Calculations on one impact of a neutral 15 eV He atom on clean W(100) surface (incident along the normal, on a line that passes 0.46 Å from W at the top and 1.80 Å from W 1.5 Å below the top, slab at 0 K) with r²SCAN molecular dynamics (remark: not checked against measurements; one trajectory, not a mean) yield a final count N_broken of broken slab bonds of 0.00.

With r²SCAN molecular dynamics, we obtain for one impact of a neutral 25 eV H atom on clean Mo(110) surface (0° off normal, aimed 0.1 Å from the uppermost Mo, initial line of flight 0.10 Å from top Mo and 1.47 Å from Mo at depth 2.1 Å, T_sub = 0 K) (remark: not checked against measurements; one trajectory, not a mean; leaves out the loss to the electrons, which may be larger) a final count N_broken of broken slab bonds of 0.00.